| Crystal | Symmetry | System | Functional | Remark | Result |
|---|---|---|---|---|---|
| hexagonal Mn₃Ge | - | (112̄0) biaxial strain, ε = +1.2% | DFT-r2SCAN | without LO-TO splitting | maximum zone-center phonon frequency (no LO-TO splitting) 269 1/cm |
| GeSi₅N₈ | F4̄3m, cubic | - | DFT-HSE06 | - | calculated band gap E_g 4.89 eV |
| Ca₃AlO₄F | I4/mcm, tetragonal | - | DFT-r2SCAN | - | ΔE_f -3.40 eV atom⁻¹ |
| CuAgCdSnSe₄ | I4̄, tetragonal | - | DFT-PBEsol | - | volume 25.5 Å^3/atom |
| CsLiMnTe₂ (cesium lithium manganese telluride) | I4̄m2, tetragonal | (001) plane strained biaxially by +1.6%, remaining dimensions unchanged | MS-B86bl | not the ground state | magnetic moment 1.00 μB per atom |
| InAlP₂ (indium aluminum phosphide) | C2/m, monoclinic | - | DFT-PBEsol | - | volume 18.1 Å^3/atom |
| Hf₂CrN (hafnium chromium nitride) | P6₃/mmc, hexagonal | - | DFT-r2SCAN | not the ground state | lowest zone-center optical phonon frequency (negative if imaginary) 46.92 1/cm |
| K₄GaBr₅ (potassium gallium bromide) | I4, tetragonal | (001) plane strained biaxially by +3%, remaining dimensions unchanged | DFT (LDA) | - | ΔE vs. the undeformed cell 7.839 meV atom⁻¹; mean in-plane normal stress in the tension-positive convention 1.433 GPa |
| Ti₂TaS₅Se | P3m1, trigonal | at 3 GPa | MS1 | - | density of states within about 0.2 eV of the Fermi energy 0.295 states/eV per atom |
| Zr3Ru3Ir3AlIn2 | Imm2 | - | optB86b-vdW | - | density of states within about 0.4 eV of the Fermi energy 0.215 states/eV per atom |
| MoIr2Al | P4/mmm | - | DFT-PBEsol | - | θ_D^el 464.6 K |
| Ti₆AuTe₂ (titanium gold telluride) | P6̄2m, hexagonal | - | DFT-PBEsol | - | ΔE_f -0.46 eV atom⁻¹ |